| crystal | symmetry | case | theory | remark | result |
|---|---|---|---|---|---|
| CePt | Cmcm, no. 63 | (1 1 0) slab, t_film = 3.6 Å | PBEsol | - | electronic density of states near the Fermi level (within about 0.2 eV) 4.688 states/eV per atom; spin polarisation near the Fermi level 79.50 %; largest single-site spin moment (m_max) 0.856 μB |
| Cd₂GeAs₄ | Pnma, no. 62 | Mn atom occupying an As lattice site (4-fold site), 1-in-16 replacement | MACE-MPA-0 (machine-learned potential) | - | substitution energy 1.76 eV |
| Ti₃TaAl₂C₂ | P3m1, no. 156 | Nb atom occupying a Ti lattice site (site 2 of 3), 1-in-12 replacement | HSEsol | - | electronic density of states near the Fermi level (within about 0.4 eV) 0.241 states/eV per atom |
| wolframite-type InVO₄ | - | Li atom occupying a vanadium lattice site, 1-in-4 replacement | r2SCAN | doubtful | total spin moment ms of the cell 4 μB |
| VW5Mo6 | Immm | (001) surface, 13.3 Å film | r2SCAN | - | vacuum work function 4.68 eV |
| Hf₂CSb | R3̄m, no. 166 | P atom occupying a C lattice site, 1-in-7 replacement | HSE06 | - | substitution energy -0.21 eV |
| ordered Zr₀.₂₅Ti₀.₇₅Si₀.₈₇₅Ge₀.₁₂₅ | Cm, no. 8 | neutral Si vacancy (site 4 of 5), 32 atoms/cell | HSE06 | - | electronic density of states near the Fermi level (within about 0.4 eV) 0.380 states/eV per atom |
| TiSnSSe₃ | - | neutral Se vacancy (site 5 of 6) in a sheet, 36 atoms/cell | r2SCAN | - | thickness d from the bottommost to the topmost atom 3.305 Å; average outward displacement of the defect's nearest neighbors 0.315 Å; largest host-atom relaxation distance 0.431 Å |
| rock-salt YSb | Fm-3m | (001) surface, 9.2 Å film | HSE06 | - | electronic density of states near the Fermi level (within about 0.2 eV) 0.045 states/eV per atom |
| Ba₄ScPb₃O₁₂ | Im3̄m, no. 229 | As atom occupying a Pb lattice site, 1-in-6 replacement | PBEsol | - | electronic density of states near the Fermi level (within about 0.4 eV) 0.500 states/eV per atom |
| ordered AlP₀.₈Sb₀.₂ | Cm, no. 8 | (0 1 0) slab, t_film = 4.0 Å | HSE06 | - | E_vac − E_CBM 3.50 eV |
| TiSnS₄ | P3m1, no. 156 | neutral Sn vacancy (site 1 of 2), 36-atom supercell, elemental reference states | rev-vdW-DF2 | doubtful | defect formation enthalpy ΔHf 5.43 eV |
| TaCo₃ | P6₃/mmc, no. 194 | Ni atom occupying a Co lattice site, 1-in-18 replacement | PBEsol | doubtful: the average over energy may be far from the value at the Fermi level itself, and can even change the other way | electronic density of states near the Fermi level (within about 0.4 eV) 1.058 states/eV per atom |
| Ba2In5Ga3 | P-4m2 | neutral Ga interstitial, 30-atom cell | HSE06 | - | electronic density of states near the Fermi level (within about 0.4 eV) 0.258 states/eV per atom |
| Zr2TaNb2Fe | C2/m | - | HSE06 | - | calculated Eg 0.00 eV |
| Ta₂Mo₃ | R3̄m, no. 166 | (0001) slab, t_film = 18.5 Å | r2SCAN+SOC | - | calculated Eg 0.00 eV |